Simulation summary

## Co2Ni2Al3 (R-3m, rhombohedral), (0001) biaxial strain, ε = +2.4%
r²SCAN results
density of states within about 0.2 eV of the Fermi level: 0.728 states/eV per atom
spin polarisation near the Fermi level: -44.96 %
largest spin moment on one atom: 1.582 μB

## Li2IrOsO6 (R-3, rhombohedral), (0001) biaxial strain, ε = -3%
LDA results
density of states within about 0.2 eV of the Fermi level: 0.432 states/eV per atom

## VTe2, sheet
GGA-PBEsol results
remark: doubtful
density of states within about 0.2 eV of the Fermi level: 0.676 states/eV per atom
largest spin moment on one atom: 0.625 μB

## Mn4HgPb (P-6m2, hexagonal), (10-10) biaxial strain, ε = +1.2%
revTPSS results
density of states within about 0.2 eV of the Fermi level: 0.830 states/eV per atom
spin polarisation near the Fermi level: 12.08 %
largest spin moment on one atom: 3.635 μB

## Ta2Si (I4/mcm), -1.5% biaxial strain in the (100) plane
GGA-PBE results
density of states within about 0.2 eV of the Fermi level: 0.545 states/eV per atom

## TiCoAl2 (I4/mmm)
WC results
density of states within about 0.2 eV of the Fermi level: 0.803 states/eV per atom
mean Fermi velocity: 1.966 10⁵ m/s
spin polarisation near the Fermi level: 67.59 %
largest spin moment on one atom: 0.715 μB

## CsCl-type ScAl, biaxially strained by -1.5% in the (001) plane, cell otherwise fixed
optB88-vdW results
density of states within about 0.2 eV of the Fermi level: 0.403 states/eV per atom
mean Fermi velocity: 4.381 10⁵ m/s
energy relative to the unstrained cell: 4.246 meV/atom
mean in-plane stress, positive in tension: -2.498 GPa

## IrNiGe (P63/mmc, hexagonal)
GGA-PBEsol results
density of states within about 0.2 eV of the Fermi level: 0.563 states/eV per atom